r2SCAN run on Pr2Ca13 [P-1, No. 2] finished: compression modulus = 19 GPa